Computed values

silicon-I, boron substitutional complexed with a platinum substitutional (B_Si–Pt_Si), charge 0, spin 1/2, about C3v symmetry, nucleus: Pt with 1 B at 2.16 Å and 3 Si at 2.38 Å, part of the defect, 2.16 Å from the atom with the most spin by PBEsol on HSE06 geometries (remark: transition-metal guests' couplings missed their lab check) -> isotropic hyperfine interaction a_iso with platinum-195 971 MHz, anisotropic ¹⁹⁵Pt hyperfine coupling constant b (A∥ = a + 2b) 183 MHz